Calculated properties

[MACE-MPA-0+D3(BJ) (machine-learned potential)] n = 2 Ruddlesden–Popper O7Sr3Ti2, (100)-plane biaxial strain: +1.5%: E_strained − E_unstrained = 5.207 meV atom⁻¹, mean biaxial stress (tension positive) = 4.146 GPa
[r²SCAN] GeMg2O6Si (No. 9), +2.4% [001] uniaxial strain: E_strained − E_unstrained = 3.652 meV atom⁻¹, uniaxial normal stress (compression negative) = 4.917 GPa
[PET-OMat-S (machine-learned potential)] CoMoNi2Si5 (No. 44), (100)-plane biaxial strain: -1%: E_strained − E_unstrained = 2.097 meV atom⁻¹, mean biaxial stress (tension positive) = -2.403 GPa
[SevenNet-l3i5 (machine-learned potential)] Zr2CrAg (P4/mmm), +1% biaxial strain in the (001) plane: E_strained − E_unstrained = 1.115 meV atom⁻¹, mean biaxial stress (tension positive) = 0.965 GPa
[MACE-MPA-0 (machine-learned potential)] Nb2PtCo3 (R-3m), +2% uniaxial strain along [1-100]: E_strained − E_unstrained = 3.639 meV atom⁻¹, uniaxial normal stress (compression negative) = 4.233 GPa
[BLYP] BrCaO6Rh (No. 149), (0001)-plane biaxial strain: +1.2%: E_strained − E_unstrained = 2.467 meV atom⁻¹, mean biaxial stress (tension positive) = 2.664 GPa
[PBEsol] B3 MgTe, +1% biaxial strain in (110), no Poisson relaxation: E_strained − E_unstrained = 1.637 meV atom⁻¹, mean biaxial stress (tension positive) = 0.794 GPa
[PBEsol] Nb2Os3Sn2 (R3m), -3% uniaxial strain along [0001]: E_strained − E_unstrained = 14.12 meV atom⁻¹, uniaxial normal stress (compression negative) = -8.703 GPa
[PBEsol] Pb3SSe4Sn2 (No. 160), (0001)-plane biaxial strain: -4.5%: E_strained − E_unstrained = 27.00 meV atom⁻¹, mean biaxial stress (tension positive) = -3.501 GPa
[PBEsol] As2CaNi2 (No. 129), -4.5% biaxial strain in (001), no Poisson relaxation: E_strained − E_unstrained = 55.18 meV atom⁻¹, mean biaxial stress (tension positive) = -13.47 GPa
[MACE-MPA-0 (machine-learned potential)] CuInSe2 (No. 166), (0001)-plane biaxial strain: -1.5%: E_strained − E_unstrained = 3.453 meV atom⁻¹, mean biaxial stress (tension positive) = -1.802 GPa
[GFN1-xTB (tight binding)] As3Ga4Sb (No. 8), +1.5% [001] uniaxial strain: E_strained − E_unstrained = 1.329 meV atom⁻¹, uniaxial normal stress (compression negative) = 1.129 GPa
[MEAM (force field)] Co2Pt (No. 164), (0001)-plane biaxial strain: -1%: E_strained − E_unstrained = 3.286 meV atom⁻¹, mean biaxial stress (tension positive) = -4.240 GPa
[PBEsol] CrNa2O4 (No. 148), (0001)-plane biaxial strain: -0.5%: E_strained − E_unstrained = 0.159 meV atom⁻¹, mean biaxial stress (tension positive) = -0.331 GPa
[PET-OMat-S (machine-learned potential)] FeGeMnRh (No. 216), (111)-plane biaxial strain: -1.6%: E_strained − E_unstrained = 7.261 meV atom⁻¹, mean biaxial stress (tension positive) = -5.886 GPa
[PET-OMAD-S (machine-learned potential)] B6CaCrV (No. 44), (001)-plane biaxial strain: +1.6%: E_strained − E_unstrained = 5.693 meV atom⁻¹, mean biaxial stress (tension positive) = 6.014 GPa
[MEAM (force field)] Co3Cu (No. 187), +1.6% biaxial strain in (0001), no Poisson relaxation: E_strained − E_unstrained = 7.722 meV atom⁻¹, mean biaxial stress (tension positive) = 6.569 GPa
[rev-vdW-DF2] GeInTe3 (No. 162), +1% biaxial strain in (0001), no Poisson relaxation: E_strained − E_unstrained = 1.662 meV atom⁻¹, mean biaxial stress (tension positive) = 0.871 GPa
[PBEsol] Pb3Cd2S5 (I4/mmm), -1.5% biaxial strain in the (100) plane: E_strained − E_unstrained = 3.927 meV atom⁻¹, mean biaxial stress (tension positive) = -1.820 GPa
[PET-OMat-S (machine-learned potential)] W3Pb (Pm-3n), +1.5% biaxial strain in the (111) plane, other dimensions held: E_strained − E_unstrained = 11.24 meV atom⁻¹, mean biaxial stress (tension positive) = 6.535 GPa
[MACE-MPA-0 (machine-learned potential)] hexagonal LiO (No. 194), +1.5% [1-100] uniaxial strain, lateral dimensions fixed: E_strained − E_unstrained = 0.952 meV atom⁻¹, uniaxial normal stress (compression negative) = 2.321 GPa
[EAM (force field)] PtNi4Al5 (P4/m), -2% biaxial strain in the (001) plane (remark: doubtful: it relaxed to a cell whose proportions differ from the given one's by over 8%): E_strained − E_unstrained = 0.996 meV atom⁻¹, mean biaxial stress (tension positive) = -0.530 GPa
[PET-OMAD-S (machine-learned potential)] Cd7HgS7Se (R3m), +2% uniaxial strain along [0001], other dimensions held: E_strained − E_unstrained = 2.870 meV atom⁻¹, uniaxial normal stress (compression negative) = 1.811 GPa
[r²SCAN] Ba4Ca2SnGeTe8 (C2/m), +4.5% shear strain between [001] and [010]: E_strained − E_unstrained = 9.036 meV atom⁻¹, σ_shear = 1.725 GPa